Calculated properties

With HSE06, we obtain for the N site occupied by Cl in a stack of amorphous HfO2 between two TiN(001) contacts (outermost electrode layer at interface 1, site coordinated by 5 Ti, 8.6×10¹³ cm⁻²) (remark: one site in one model; only its sign was checked against measurements) a ΔΦ_e, positive for increasing effective work function of -0.03 eV. Calculations on interstitial N in amorphous HfO2 and amorphous SiO2 layers between TiN(001) electrodes, with O in excess by 1.7 per nm² (in the electrode's outer plane at interface 2 (with the amorphous SiO2), 8.6×10¹³ per cm²) with r2SCAN (remark: one site in one model; only its sign was checked against measurements) yield a ΔΦ_e, positive for increasing effective work function of 0.06 eV. With LAK, we obtain for Al on Zr's site in a stack of amorphous ZrO2 between TiN(001) electrodes with 5.2 more O per nm² (2.5 Å from the electrode's outer plane at interface 1, at a site bonded to 1 N + 6 O, 8.6×10¹³ per cm²) (remark: one site in one model; includes a wider rearrangement of the stack; only its sign was checked against measurements) a ΔΦ_e, positive for increasing effective work function of 0.18 eV. With LAK, we obtain for the Sr-for-Hf substitution in a metal-insulator-metal structure of monoclinic HfO2(010) with Mo(110) contacts and 5.6 nm⁻² of excess O (distance 2.9 Å to the electrode's outermost atomic plane, interface 1, bonds to 7 O, 9.4×10¹³ cm⁻²) (remark: one site in one model; only its sign was checked against measurements) a ΔΦ_e, positive for increasing effective work function of 0.27 eV.